DFT results

When K7GeO4(PO4) [P21] (compare: mixture) is calculated with PBEsol against the same mixture relaxed again, the ΔE vs. competing-phase mixture (PBEsol) is 25 meV/atom.
We ran r2SCAN with the coupling to phonons on AlB2 (aluminum diboride) [P6/mmm, No. 191] and found that its r2SCAN Sommerfeld coefficient is 1.22 mJ/(mol K²).
We ran revTPSS on ScHfAu2 [Fm-3m, No. 225] and found that its magnetic moment per atom is 0.00 μ_B/atom.
When LiHfCdB3 [P-3m1, No. 164] is calculated with r2SCAN, the computed band gap is 0.00 eV.
When Cs2Rb8Cr11Te16 [P1, No. 1] is calculated with HSE06, the computed band gap is 1.57 eV.
We ran r2SCAN on Au2S (gold(I) sulfide) [Pn-3m, No. 224] and found that its G-modulus is 5 GPa and its elastic modulus is 14 GPa.
We ran r2SCAN on Y2Zr3O9 [P-1, No. 2] (remark: without LO-TO splitting) and found that its highest-frequency Γ mode without LO–TO splitting is 776 cm-1.
When NaLiZn3Ge3P4S4 [P-4, No. 81] is calculated with HSE06, the V/N is 21.0 Å³/atom.